Zr3SnC2 in P63/mmc by r²SCAN => nearest neighbours (Zr–C) 2.27 Å, nearest neighbours (Zr–Sn) 3.12 Å
ScRu2Bi in Fm-3m by r²SCAN => electrons per atom (filled shells, Bi 6p) 3.2, band centre from the Fermi level (filled shells, Bi 6p) -5.20 eV
C₁₆H₂₀CoO₁₀ in P-1, triclinic by HSE06 => calculated least direct gap 3.80 eV
RbK₂Br₃ in P-3m1, trigonal by r²SCAN + SOC => valence spin splitting 0.00 meV, valence spin splitting coefficient α 0.00 eV Å, conduction spin splitting 0.00 meV, conduction spin splitting coefficient α 0.00 eV Å
SrCa₅Br₁₂ in C2/m, monoclinic by r²SCAN+rVV10 => volume 32.9 Å³ per atom
KAgTcBr₆ in P-31c, trigonal by HSE06 => calculated least direct gap 2.21 eV
δ-Pd₂Al₃ by r²SCAN => elastic constant (C11) 232 GPa, elastic constant (C12) 94.6 GPa, elastic constant (C13) 83.7 GPa, elastic constant (C33) 287 GPa, elastic constant (C44) 71.4 GPa, elastic constant (C14) -7.2 GPa
Sr₂CeTi₂O₇ in I4/mmm, tetragonal by r²SCAN+U => plasma frequency 1.44 eV, rms Fermi velocity 2.24 ×10⁵ m/s, resistivity times mean free path 73.7 ×10⁻¹⁶ Ω m², lowest plasma frequency 0.01 eV, highest plasma frequency 1.77 eV, resistivity times mean free path along best axis 49.1 ×10⁻¹⁶ Ω m²
Sc₅Mg₂Ir₂Pd in P4/mbm, tetragonal by r²SCAN => resistivity times mean free path along worst axis 25.9 ×10⁻¹⁶ Ω m²
CaCu₂Si₂ in I4/mmm, tetragonal by r²SCAN => resistivity times mean free path along worst axis 13.9 ×10⁻¹⁶ Ω m²
LaAg in Pnma, orthorhombic by r²SCAN => field gradient Vzz (La) 8.61 ×10²¹ V/m², field gradient's asymmetry (La) 0.01, quadrupole coupling size (La) 42.9 MHz, highest NQR line (La) 9.19 MHz, field gradient Vzz (Ag) -8.52 ×10²¹ V/m², field gradient's asymmetry (Ag) 0.07
LiCaSb in Pnma, orthorhombic by r²SCAN => mean Bader basin volume (Li) 3.9 Å³, mean Bader basin volume (Ca) 15.5 Å³, mean Bader basin volume (Sb) 54.3 Å³
Ra2CrF6 in Cmce by r²SCAN+U => electron effective mass 8.60 electron masses
Rb₂Na₂CeS₄ in C2/m, monoclinic by r²SCAN+rVV10 => distance to the next valence band 0.00 eV
Rb₂NbPdS₄ in Fddd, orthorhombic by r²SCAN+rVV10 => formation energy -1.15 eV per atom
RaCrN₃ in P2₁/m, monoclinic by r²SCAN => states at the Fermi level 0.11 per eV per atom